{"compound": "λ-LaBO3 (010) surface", "system": "10.2 Å thin film", "method": "PBEsol", "E_vac − E_CBM [eV]": 2.65}